Calculated properties

Compound  Space group  System  Theory  Result
Ir₇Pt  Fmm2, no. 42  -  PET-OMAD-S (machine-learned potential)  mean atomic volume 14.2 Å³ per atom
CH₈N₄O₄S  P-1, no. 2  at 0.5 gigapascals  HSE06+D3(BJ)  electron band mass 5.13 m_0
CuBeSe₂  I-42d, no. 122  uniaxial strain ε = +1% along [110]  EV93  average DOS within approximately ±0.2 eV of the Fermi level 0.701 states/eV per atom
CuAu-ordered CuGaS₂  P-4m2, no. 115  -  PET-OMat-S (machine-learned potential)  minimum optical phonon frequency ω_min at the Γ point (imaginary modes negative) 84.43 1/cm